Simulation summary

compound & symmetry & case & functional & Bader charge on Cl [e] & V_Bader(Cl) [Å^3] \\
\hline
cubic CNb & Fm-3m & V_C–Cl complex, Cl coordination: 6 Nb + 12 C & DFT-r2SCAN & -0.86 & 15.4 \\